Computed values

We ran DFT-r2SCAN on pentatungsten trisilicide (I4/mcm) (W5Si3 structure, under uniaxial tensile stress along [001]) (remark: past the first instability in r2SCAN) and found that its bond length d of the most stretched W–W pair at a tensile strain of 37.5% is 3.394 Å, its bond length d of the most stretched W–W pair at a tensile strain of 40% is 3.456 Å, its bond length d of the most stretched W–W pair at a tensile strain of 42.5% is 3.518 Å and its bond length d of the most stretched W–W pair at a tensile strain of 45% is 3.580 Å.
We ran DFT-r2SCAN on wolfram (Pm-3n) (A15, [010](001) shear, all other σ_ij = 0) and found that its bond length d of the most stretched W–W pair at a shear strain of 17.5% is 3.063 Å, its bond length d of the most stretched W–W pair at a shear strain of 21% is 3.113 Å, its bond length d of the most stretched W–W pair at a shear strain of 24.5% is 3.161 Å, its bond length d of the most stretched W–W pair at a shear strain of 28% is 3.204 Å, its bond length d of the most stretched W–W pair at a shear strain of 31.5% is 3.247 Å and its bond length d of the most stretched W–W pair at a shear strain of 35% is 3.294 Å.